Simulation summary

crystal & space group & expt. & theory & remark & result \\
\hline
V3Si on an In2AsP(110) substrate & - & - & r2SCAN with HSE06 band edges & this method failed a lab check: a barrier's change between two contacts on one III–V crystal; this method failed a lab check: a barrier's change between two nitrides or other such compounds on Si or Ge & Schottky barrier height for electrons -0.00985 eV; Schottky barrier height for holes 0.761 eV \\
film of Au(111) on MgMoN2(0001) & - & - & r2SCAN+rVV10 & this method failed a lab check: work of separation & W_sep 2.16 J/m2 \\
film of PdTe2(0001) on ZrCl2(0001), fit 2 & - & - & r2SCAN+rVV10 & this method failed a lab check: work of separation & W_sep 0.256 J/m2 \\
4H-SiC covered by a-La0.9Y0.1O1.09N0.27 & - & - & r2SCAN with hybrid band edges & a learned potential made the glass & hole tunneling barrier 0.291 eV \\
interface between RuAl(110) and tetragonal zirconia-structured ZrO2(001) & - & - & r2SCAN+rVV10 & - & interfacial separation 1.64 Å \\
R-3c Al2O3(01-12) on P-4m2 HgCdTe2(100) [zincblende (110)] & - & - & r2SCAN+rVV10 & - & W_sep 0.539 J/m2; minimum interfacial distance 2.37 Å; interfacial dipole -0.0690 eV \\
PdCoO2(01-15)/In2O3(100) stack & - & - & r2SCAN+rVV10 with HSE06 band edges & this method failed a lab check: a barrier's change between two metals on one substrate & Schottky barrier height for electrons -0.150 eV; Schottky barrier height for holes 2.75 eV \\
film of SrS(100) on Ge2Sb2Te5(0001) & - & - & r2SCAN+rVV10 & - & W_sep 0.322 J/m2; minimum interfacial distance 3.51 Å; interfacial dipole -0.352 eV \\
film of Cr2AlC(0001) on cubic ZnS(110), fit 3 & - & - & r2SCAN+rVV10 & this method failed a lab check: work of separation & W_sep 2.38 J/m2 \\
Ca2Sb2O7 (calcium pyroantimonate) & Imma & band gap 4.02 eV & hybrid DFT (HSE06) & - & calculated band gap 3.78 eV \\
Ca3MgHf3ZrO12 & P1 & - & G0W0 with spin-orbit coupling & - & calculated band gap 6.63 eV \\
Pnma NiSi(001) on Fm-3m CdF2(111), fit 2 & - & - & r2SCAN+rVV10 & - & minimum interfacial distance 1.69 Å; interfacial dipole -0.122 eV \\